Calculated properties

FeRuIr [P3m1] by r2SCAN → density 14.42 g/cm³, energy above competing phases 168 meV/atom, cohesive energy 5.99 eV/atom, states at Fermi level 0.75 per eV per atom
Mn2GeSe5 [P-3m1] by r²SCAN+rVV10 → density 5.12 g/cm³, energy above competing phases 94 meV/atom, cohesive energy 3.57 eV/atom, states at Fermi level 0.19 per eV per atom
Cu3VO6 [C2/c] by r2SCAN → density 4.57 g/cm³, energy above competing phases 253 meV/atom, cohesive energy 4.44 eV/atom
Fe3O5 [C2/c] by r²SCAN+U → density 4.99 g/cm³, energy above competing phases 88 meV/atom, states at Fermi level 0.01 per eV per atom
TaNiB [Cmcm] by revTPSS → density 12.77 g/cm³, states at Fermi level 0.35 per eV per atom
Y8TiB12CO2 [P-3m1] by r2SCAN → density 5.25 g/cm³, energy above competing phases 56 meV/atom, cohesive energy 6.29 eV/atom, states at Fermi level 0.22 per eV per atom
NbV2O6 [Pc] by r²SCAN+U → density 5.02 g/cm³, energy above competing phases 7 meV/atom
MgW2O6 [Pbcn] by r²SCAN+U → density 8.05 g/cm³, energy above competing phases 30 meV/atom
NiMnS2 [R-3m] by r²SCAN+rVV10 → density 4.83 g/cm³, energy above competing phases 24 meV/atom, cohesive energy 4.41 eV/atom
NiTeO4 [P21212] by r²SCAN+U → density 6.44 g/cm³, energy above competing phases 69 meV/atom
Gd2TaO5 [Cm] by r2SCAN → density 8.53 g/cm³, energy above competing phases 92 meV/atom, cohesive energy 7.21 eV/atom
Sr2AlS3 [P21] by r2SCAN → density 3.13 g/cm³, energy above competing phases 91 meV/atom, cohesive energy 4.61 eV/atom